Relaxed structures from a DFT study of the reaction SiH(NMe2)3 → SiH(NMe2)2* + NMe2* (dissociative adsorption) on bare monoclinic ZrO2(-111)

They can include metastable forms, forms that only their symmetry keeps from distorting, and reference structures, such as a clean host or a free molecule. Many lattices were held, and may come from another functional. Learned potentials proposed many of the starting structures, and made any amorphous part.

A slab (6 C, 19 H, 3 N, 72 O, 1 Si and 36 Zr atoms), relaxed in r2SCAN+rVV10 with the first 36 atoms held:
137
Lattice="11.9703 0 0 -4.9808 11.1149 0 0 0 27.5" pbc="T T F"
O 8.003 3.232 6
O 2.352 6.937 6
O -3.298 10.642 6
O 10.682 0.442 6.446
O 5.031 4.147 6.446
O -0.619 7.852 6.446
O 4.436 0.532 6.537
O -1.214 4.237 6.537
O 5.106 7.942 6.537
O 8.232 0.659 6.926
Zr 9.528 2.347 6.899
O 2.582 4.364 6.926
Zr 3.877 6.052 6.899
O -3.069 8.069 6.926
Zr -1.773 9.757 6.899
O 1.8 2.027 7.142
O 8.12 5.732 7.142
O 2.47 9.437 7.142
Zr 3.832 2.599 7.155
Zr -1.819 6.304 7.155
Zr 4.501 10.009 7.155
Zr 6.307 0.128 7.431
Zr 0.589 0.353 7.428
Zr 0.657 3.833 7.431
Zr 6.909 4.058 7.428
Zr 6.976 7.538 7.431
Zr 1.258 7.763 7.428
O 5.876 2.143 7.948
O 0.226 5.848 7.948
O 6.546 9.553 7.948
O -0.562 2.257 8.149
O 5.758 5.962 8.149
O 0.108 9.667 8.149
O 8.593 3.098 8.498
O 2.943 6.803 8.498
O -2.708 10.508 8.498
O 3.777 2.928 9.142
O -1.87 6.676 9.136
O 4.432 10.375 9.144
O 6.698 0.211 9.529
O 1.045 3.916 9.506
O 7.36 7.626 9.518
O 0.245 0.308 9.734
O 6.562 3.996 9.746
O 0.92 7.729 9.744
Zr -0.112 5.779 10.043
Zr 5.567 2.053 10.052
Zr 6.174 9.503 10.093
O 4.256 0.47 10.244
O -1.401 4.189 10.19
O 4.916 7.862 10.197
Zr -0.276 2.293 10.281
Zr 6.048 5.997 10.28
Zr 0.395 9.725 10.324
Zr 8.615 3.609 10.516
Zr 2.972 7.289 10.489
Zr -2.689 11.011 10.509
O 9.744 1.745 10.606
O 4.083 5.413 10.581
O -1.56 9.141 10.606
Zr 2.8 3.82 10.745
Zr -2.86 7.545 10.747
Zr 8.527 0.117 10.831
O 1.769 1.885 11.078
O 8.104 5.607 11.051
O 2.456 9.296 11.098
O 7.308 1.961 11.331
O 1.637 5.676 11.284
O -3.998 9.403 11.304
O 4.575 2.937 11.673
O -1.085 6.656 11.663
O 5.213 10.329 11.679
O -0.27 2.824 12.301
O 6.062 6.46 12.308
O 0.42 10.175 12.397
O 8.873 3.682 12.645
O 3.244 7.314 12.615
O -2.385 11.056 12.676
O 2.458 3.767 12.838
O -3.19 7.461 12.856
O 8.123 0.04 12.981
Zr 2.207 9.166 13.242
Zr 1.381 1.853 13.353
Zr 7.674 2.071 13.403
Zr 7.757 5.54 13.361
Zr 2.018 5.756 13.364
Zr -3.66 9.472 13.378
Zr 4.502 3.313 13.639
Zr -1.14 7.024 13.632
O 0.231 0.165 13.703
O 6.526 3.855 13.683
O 0.909 7.604 13.669
Zr -1.227 3.583 13.896
O 0.106 5.281 13.899
Zr 5.146 7.228 13.912
O 6.437 8.899 13.889
Zr -0.642 11.018 13.933
O 5.738 1.497 13.976
Zr 5.169 10.715 14.042
O 3.269 1.776 14.305
O 9.527 1.826 14.31
O 3.888 5.353 14.28
O 3.939 9.007 14.333
O -1.735 9.08 14.277
O -2.337 5.477 14.361
O 0.337 2.723 14.791
O 6.668 6.34 14.814
O 1.142 10 14.911
H 0.78 7.72 16.141
N 5.257 10.647 16.115
H 11.247 1.39 16.166
N 4.411 0.056 16.431
Si 1.09 10.478 16.45
H 5.062 2.063 16.555
H 4.309 8.826 16.567
H -1.537 9.299 16.676
H 6.979 0.47 16.826
C 10.949 0.576 16.827
H 3.32 1.824 16.808
H -2.588 10.712 16.856
C 4.311 1.41 17.005
C 4.994 9.549 17.015
C -1.589 10.313 17.069
C 0.99 7.815 17.21
H 11.869 0.183 17.298
H 5.923 9.022 17.304
H 1.829 7.146 17.449
N 1.331 9.188 17.525
H 10.332 0.994 17.642
H 0.113 7.464 17.776
H 4.531 9.91 17.949
H 4.48 1.389 18.091
H -1.457 10.29 18.159
C 1.712 9.397 18.908
H 2.031 10.431 19.064
H 2.552 8.744 19.179
H 0.883 9.185 19.6

A slab (6 C, 19 H, 3 N, 72 O, 1 Si and 36 Zr atoms), relaxed in r2SCAN+rVV10 with the first 36 atoms held:
137
Lattice="11.9703 0 0 -4.9808 11.1149 0 0 0 27.5" pbc="T T F"
O 8.003 3.232 6
O 2.352 6.937 6
O -3.298 10.642 6
O 10.682 0.442 6.446
O 5.031 4.147 6.446
O -0.619 7.852 6.446
O 4.436 0.532 6.537
O -1.214 4.237 6.537
O 5.106 7.942 6.537
O 8.232 0.659 6.926
Zr 9.528 2.347 6.899
O 2.582 4.364 6.926
Zr 3.877 6.052 6.899
O -3.069 8.069 6.926
Zr -1.773 9.757 6.899
O 1.8 2.027 7.142
O 8.12 5.732 7.142
O 2.47 9.437 7.142
Zr 3.832 2.599 7.155
Zr -1.819 6.304 7.155
Zr 4.501 10.009 7.155
Zr 6.307 0.128 7.431
Zr 0.589 0.353 7.428
Zr 0.657 3.833 7.431
Zr 6.909 4.058 7.428
Zr 6.976 7.538 7.431
Zr 1.258 7.763 7.428
O 5.876 2.143 7.948
O 0.226 5.848 7.948
O 6.546 9.553 7.948
O -0.562 2.257 8.149
O 5.758 5.962 8.149
O 0.108 9.667 8.149
O 8.593 3.098 8.498
O 2.943 6.803 8.498
O -2.708 10.508 8.498
O 3.777 2.927 9.142
O -1.871 6.677 9.136
O 4.43 10.374 9.144
O 6.697 0.21 9.529
O 1.044 3.917 9.506
O 7.359 7.626 9.519
O 0.245 0.308 9.733
O 6.562 3.997 9.746
O 0.919 7.729 9.743
Zr -0.113 5.779 10.044
Zr 5.566 2.054 10.052
Zr 6.173 9.503 10.094
O 4.256 0.47 10.245
O -1.402 4.189 10.191
O 4.915 7.862 10.198
Zr -0.277 2.293 10.281
Zr 6.048 5.997 10.279
Zr 0.394 9.726 10.324
Zr 8.615 3.609 10.515
Zr 2.971 7.289 10.489
Zr -2.69 11.01 10.508
O 9.744 1.745 10.605
O 4.081 5.414 10.579
O -1.561 9.14 10.607
Zr 2.799 3.821 10.744
Zr -2.861 7.545 10.748
Zr 8.526 0.117 10.832
O 1.767 1.885 11.077
O 8.102 5.609 11.052
O 2.455 9.296 11.1
O 7.307 1.959 11.33
O 1.636 5.677 11.284
O -3.998 9.402 11.305
O 4.576 2.941 11.672
O -1.086 6.657 11.665
O 5.212 10.329 11.678
O -0.272 2.823 12.3
O 6.057 6.455 12.309
O 0.417 10.172 12.397
O 8.869 3.681 12.642
O 3.242 7.315 12.615
O -2.388 11.055 12.675
O 2.457 3.768 12.836
O -3.191 7.462 12.858
O 8.123 0.039 12.983
Zr 2.203 9.166 13.243
Zr 1.379 1.852 13.35
Zr 7.674 2.071 13.402
Zr 7.752 5.539 13.361
Zr 2.015 5.757 13.364
Zr -3.661 9.473 13.38
Zr 4.5 3.314 13.638
Zr -1.144 7.024 13.634
O 0.229 0.165 13.711
O 6.525 3.854 13.693
O 0.905 7.605 13.667
Zr -1.229 3.581 13.896
O 0.104 5.282 13.902
Zr 5.142 7.229 13.911
O 6.432 8.898 13.879
Zr -0.643 11.022 13.931
O 5.735 1.497 13.966
Zr 5.167 10.711 14.045
O 3.267 1.778 14.301
O 9.526 1.829 14.312
O 3.884 5.354 14.28
O 3.935 9.007 14.339
O -1.739 9.083 14.283
O -2.341 5.472 14.356
O 0.34 2.728 14.789
O 6.666 6.345 14.813
O 1.133 10 14.913
H 11.348 1.33 16.125
H 0.701 7.731 16.119
N 5.249 10.648 16.117
N 4.424 0.101 16.428
H 5.147 2.084 16.505
Si 1.079 10.472 16.454
H 4.21 8.886 16.594
H -1.585 9.385 16.716
H 6.998 0.436 16.842
C 10.989 0.558 16.805
H 3.398 1.914 16.774
H -2.597 10.836 16.823
C 4.376 1.469 16.973
C 4.908 9.595 17.044
C -1.616 10.414 17.072
C 0.917 7.807 17.188
H 11.873 0.126 17.311
H 1.751 7.125 17.411
H 5.802 9.043 17.386
N 1.271 9.171 17.523
H 10.383 1.044 17.59
H 0.041 7.456 17.755
H 4.427 10.008 17.948
H 4.552 1.466 18.058
H -1.509 10.424 18.165
C 1.65 9.354 18.91
H 1.96 10.388 19.088
H 2.494 8.702 19.171
H 0.82 9.123 19.594

A slab (6 C, 19 H, 3 N, 72 O, 1 Si and 36 Zr atoms), relaxed in r2SCAN+rVV10 with the first 36 atoms held:
137
Lattice="11.9703 0 0 -4.9808 11.1149 0 0 0 27.5" pbc="T T F"
O 8.003 3.232 6
O 2.352 6.937 6
O -3.298 10.642 6
O 10.682 0.442 6.446
O 5.032 4.147 6.446
O -0.619 7.852 6.446
O 4.436 0.532 6.537
O -1.214 4.237 6.537
O 5.106 7.942 6.537
O 8.232 0.659 6.926
Zr 9.528 2.347 6.899
O 2.582 4.364 6.926
Zr 3.877 6.052 6.899
O -3.069 8.069 6.926
Zr -1.773 9.757 6.899
O 1.8 2.027 7.142
O 8.12 5.732 7.142
O 2.47 9.437 7.142
Zr 3.832 2.599 7.155
Zr -1.819 6.304 7.155
Zr 4.501 10.009 7.155
Zr 6.307 0.128 7.431
Zr 0.589 0.353 7.428
Zr 0.657 3.833 7.431
Zr 6.909 4.058 7.428
Zr 6.976 7.538 7.431
Zr 1.258 7.762 7.428
O 5.876 2.143 7.948
O 0.226 5.848 7.948
O 6.546 9.553 7.948
O -0.562 2.257 8.149
O 5.758 5.962 8.149
O 0.108 9.667 8.149
O 8.593 3.098 8.498
O 2.943 6.803 8.498
O -2.708 10.508 8.498
O 3.777 2.927 9.142
O -1.87 6.676 9.135
O 4.43 10.373 9.144
O 6.698 0.211 9.529
O 1.044 3.917 9.506
O 7.359 7.626 9.518
O 0.245 0.308 9.734
O 6.561 3.996 9.746
O 0.919 7.728 9.744
Zr -0.112 5.78 10.044
Zr 5.567 2.054 10.052
Zr 6.173 9.503 10.093
O 4.256 0.47 10.246
O -1.402 4.189 10.192
O 4.916 7.862 10.202
Zr -0.277 2.294 10.282
Zr 6.048 5.997 10.28
Zr 0.394 9.725 10.324
Zr 8.616 3.61 10.516
Zr 2.972 7.288 10.49
Zr -2.689 11.011 10.509
O 9.744 1.745 10.607
O 4.081 5.413 10.581
O -1.561 9.14 10.607
Zr 2.799 3.82 10.745
Zr -2.861 7.544 10.748
Zr 8.525 0.117 10.832
O 1.767 1.885 11.079
O 8.103 5.608 11.051
O 2.455 9.295 11.098
O 7.307 1.96 11.331
O 1.636 5.676 11.286
O -3.998 9.403 11.304
O 4.575 2.939 11.673
O -1.086 6.657 11.665
O 5.213 10.331 11.679
O -0.274 2.823 12.302
O 6.057 6.452 12.311
O 0.417 10.17 12.397
O 8.869 3.682 12.643
O 3.241 7.314 12.616
O -2.387 11.055 12.675
O 2.457 3.768 12.838
O -3.193 7.46 12.857
O 8.121 0.038 12.98
Zr 2.202 9.166 13.242
Zr 1.378 1.853 13.354
Zr 7.674 2.071 13.404
Zr 7.751 5.539 13.364
Zr 2.015 5.757 13.366
Zr -3.661 9.472 13.378
Zr 4.5 3.312 13.64
Zr -1.145 7.023 13.634
O 0.231 0.164 13.708
O 6.525 3.852 13.695
O 0.905 7.604 13.672
Zr -1.231 3.582 13.897
O 0.103 5.281 13.902
Zr 5.14 7.226 13.912
O 6.432 8.896 13.878
Zr -0.644 11.02 13.931
O 5.734 1.496 13.969
Zr 5.169 10.709 14.038
O 3.266 1.778 14.305
O 9.524 1.828 14.311
O 3.884 5.355 14.283
O 3.936 9.006 14.335
O -1.738 9.08 14.28
O -2.342 5.474 14.361
O 0.337 2.726 14.791
O 6.662 6.339 14.816
O 1.138 10.002 14.909
H 11.332 1.344 16.132
H 0.749 7.732 16.148
N 5.26 10.645 16.109
N 4.42 0.079 16.427
Si 1.092 10.486 16.447
H 5.093 2.081 16.541
H 4.247 8.865 16.582
H -1.533 9.328 16.689
H 6.989 0.472 16.819
C 10.989 0.559 16.805
H 3.348 1.861 16.797
H -2.589 10.744 16.817
C 4.335 1.437 16.994
C 4.953 9.571 17.024
C -1.594 10.35 17.06
C 0.993 7.824 17.211
H 11.882 0.134 17.3
H 5.861 9.02 17.331
H 1.846 7.162 17.418
N 1.326 9.199 17.524
H 10.381 1.025 17.601
H 0.14 7.461 17.804
H 4.496 9.964 17.948
H 4.505 1.418 18.08
H -1.487 10.349 18.153
C 1.735 9.405 18.898
H 2.587 8.758 19.148
H 2.047 10.441 19.055
H 0.923 9.18 19.606
